Calculated properties

| compound | symmetry | system | method | remark | result | measured |
|---|---|---|---|---|---|---|
| SrMg2CO | - | (11-20) film, about 8 Å thick (on the ordered crystal's own axes), with Ba for the outermost Sr | hybrid DFT (HSE06) | doubtful: the step to a band edge, which was taken from another method's bands, may not hold here | theoretical smallest direct gap 0.229 eV | - |
| TiSnSe3S | - | sheet | DFT (PBE) | - | density of states within about 0.4 eV of the Fermi level 0.253 states/eV per atom; energy of mixing from TiSnS4 and TiSnSe4 as such sheets -8.098 meV/atom | - |
| TaMoN2 | #164 | - | DFT (PBEsol) | - | energy of formation -0.89 eV per atom | - |
| CsScF4 | I-4m2 | - | PET-OMAD-S (machine-learned potential) | - | volume 20.4 Å³ per atom | - |
| TiNbO4 | #113 | (100) slab, 9.4 Å slab | DFT (PBE) | - | ionization potential 4.51 eV | - |
| Te3SeO12 | P-1 | - | PBE+D3(BJ) | doubtful: it includes the strain energy of another functional's geometry | energy of formation -0.46 eV per atom | - |
| anti-rutile Ti2N | - | neutral hydrogen in an interstitial position (H_i), 24-atom supercell | DFT (PBE) | - | largest shift of a host atom 0.022 Å | - |
| TaWSe4 | #187 | niobium dopant on a tungsten site (NbW), substituted fraction x = 1/4 | PBE+D3(BJ) | - | lattice constant a 3.371 Å; lattice constant c 12.66 Å; mean distance from the doped site to its 6 nearest neighbours 2.582 Å; change in volume per atom 0.811 % | - |
| NaLiGe2Si2N6 | #8 | carbon dopant on a nitrogen site (CN) (next to 2 Ge), 5.56% C doping | DFT (PBE) | - | lattice constant a 5.607 Å; lattice constant b 9.718 Å; lattice constant c 5.026 Å; mean distance from the doped site to its 2 nearest neighbours 1.875 Å; change in volume per atom 0.849 % | - |
| CaAgZn | #12 | (001) slab, 5.3 Å slab | optB88-vdW | - | work function 2.08 eV | - |
| BiSb3Se2Te4 | Cm | - | PBE0@PBE | doubtful: the step to a band edge, which was taken from another method's bands, may not hold here | theoretical smallest direct gap 0.267 eV | - |
| HfZrS2TeSe | - | sheet | DFT (PBE) | - | electron affinity 5.21 eV | - |
| Ti2N2ClBr | #160 | neutral nitrogen-on-chlorine antisite defect (NCl), 24-atom supercell | hybrid DFT (HSE06) | - | theoretical widest gap near the Fermi level 1.416 eV; theoretical gap between filled and empty levels 0.652 eV | - |
| LiPtGa2 | #225 | zinc dopant on a gallium site (ZnGa), substituted fraction x = 1/16 | AM05 | - | density of states within about 0.4 eV of the Fermi level 0.234 states/eV per atom | - |
| MgCd3O4 | Amm2 | - | DFT (PBE) | doubtful: it includes the strain energy of another functional's geometry | energy of formation -1.35 eV per atom | - |
| NiAs-type BiNi | #194 | (10-10) slab, 7.1 Å slab | DFT (PBEsol) | - | density of states within about 0.2 eV of the Fermi level 0.926 states/eV per atom | - |
| Bi2Te3 | - | sheet | DFT (PBE) | - | electron affinity 4.50 eV | - |
| In3Ga4P5As2 | Cm | neutral P vacancy (site 3 of 5), 28-atom cell, from the pure elements | r2SCAN+D4 | - | defect formation energy 2.99 eV | - |
| CuO | #131 | - | DFT (PBE) | - | lattice constant a 2.952 Å; lattice constant c 5.160 Å | - |
| NbZrN2 | #187 | (11-20) slab, 9.1 Å slab | PET-MAD-S 1.6 (machine-learned potential) | - | surface energy 2.68 J/m² | - |
| PtS | #131 | (101) slab, 9.0 Å slab | DFT (PBEsol) | - | theoretical smallest direct gap 0.613 eV | bulk PtS (P42/mmc): optical gap = 0.8 eV (300 K, direct) |
| Te | Pm-3m | - | DFT (PBEsol) | - | density of states within about 0.2 eV of the Fermi level 0.569 states/eV per atom; mean Fermi velocity 15.76 10⁵ m/s | - |
| In2GaP3 | #1 | - | HSE06@PBE | - | theoretical band gap 1.58 eV | - |
| InGa2PAs2 | #44 | neutral arsenic-on-phosphorus antisite defect (AsP), 30-atom supercell | HSE06@PBE | - | theoretical widest gap near the Fermi level 1.041 eV; theoretical gap between filled and empty levels 1.041 eV | - |
| CoC2N2S2 | #12 | sheet, 3 monolayers | DFT-LDA | - | net moment 0.14 μB per atom | - |
| RuCo5 | #12 | (100) slab, 18.3 Å slab | DFT (r2SCAN) | - | density of states within about 0.2 eV of the Fermi level 0.776 states/eV per atom; spin polarisation near the Fermi level -39.69 %; largest spin moment on one atom 1.968 μB | - |
| Ir | - | neutral carbon in an interstitial position (C_i), 27-atom supercell | DFT (PBEsol) | - | largest shift of a host atom 0.108 Å | - |
| Mg6As2PBr3 | #155 | - | TPSS | - | hole mass (harmonic mean over directions) 0.546 m_e; energy of mixing from Mg2PBr and Mg2AsBr in the P-6m2 structure -1.060 meV/atom | - |
| InGaAlAs3 | - | (11-20) film, thickness ≈ 8 Å, indices referred to the ordered cell | DFT-LDA | - | electron affinity 4.28 eV | - |
| Ti2CN | #164 | (10-10) slab, 10.4 Å slab | DFT (PBE) | - | surface energy 2.39 J/m² | - |
| PdNi | #166 | (11-20) slab, 6.6 Å slab | DFT (PBEsol) | - | density of states within about 0.2 eV of the Fermi level 1.615 states/eV per atom; spin polarisation near the Fermi level -75.82 %; largest spin moment on one atom 0.933 μB | - |
| InSb | #59 | (010) slab, 11.7 Å slab | DFT-LDA | - | density of states within about 0.2 eV of the Fermi level 0.437 states/eV per atom | - |